Computed values

r²SCAN gives SrCa2Rh6P6 in Immm a strontium 4d density of states at the Fermi energy per eV per strontium atom of 0.32, a calcium 3d density of states at the Fermi energy per eV per calcium atom of 0.32, a rhodium 4d density of states at the Fermi energy per eV per rhodium atom of 0.75 and a phosphorus 3p density of states at the Fermi energy per eV per phosphorus atom of 0.37.
r²SCAN gives Ba₂Zn₄Ga₃Ge in P4̄m2 a L* of 77, a CIELAB red-green coordinate a* of 1, a CIELAB b* of -1 and a metric chroma C*ab of 1.
r2SCAN+U predicts that CsGaVF₆ in P312 has a calculated smallest direct gap of 2.21 eV.
r2SCAN+U predicts that SrFeF₄ in C2/c has a Weiss temperature of -0.75 K.
r2SCAN+U gives Ba₃CoSn₂O₉ in P3̄m1 an E_hull of 93 meV atom⁻¹, a density ρ of 6.95 g/cc and an E_form (SOC) of -2.257 eV/atom.
r2SCAN+U+rVV10 predicts that Rb₂CrI₄ in I4/mmm has a magnetic moment of 0.6 μ_B/atom.
r2SCAN+rVV10 gives BaZnSnS₄ in Fdd2 a conduction-band density-of-states effective mass of 0.58 m0, an effective density of states for electrons at T = 300 K of 1.1e+19 per cm³, a ΔE to next CB of 0.03 eV, a hole eff. mass of 1.5 m0, a m*_DOS,h of 2.4 m0 and an effective density of states in the valence band at 300 K of 9.3e+19 per cm³.
r2SCAN + spin-orbit coupling gives Ca3Si9B36C in R3m a spin splitting ΔEVB of 0.00 meV and a SOC-induced conduction-band spin splitting of 0.00 meV.
r²SCAN gives HfPtZn₂ in Cmcm an imaginary dielectric function ε2 (interband only) at 3 eV of 11 and an imaginary dielectric function ε2 (interband only) at 5 eV of 12.
r²SCAN gives CaYPt₂Ga₄ in Amm2 a L* of 78, a CIELAB red-green coordinate a* of -2, a CIELAB b* of 4 and a metric chroma C*ab of 4.
r²SCAN predicts that Ba₃Pd₂Ag₂Zn₄ in P3̄m1 has an imaginary dielectric function ε2 (interband only) at 0.5 eV of 58, an imaginary dielectric function ε2 (interband only) at 0.75 eV of 32, an imaginary dielectric function ε2 (interband only) at 1 eV of 20, an imaginary dielectric function ε2 (interband only) at 1.25 eV of 20, an imaginary dielectric function ε2 (interband only) at 1.5 eV of 19 and an imaginary dielectric function ε2 (interband only) at 2 eV of 13.
r2SCAN+rVV10 gives Cs₄Hg₃Cl₁₀ in I4/mmm a formation enthalpy of -1.6 eV/atom.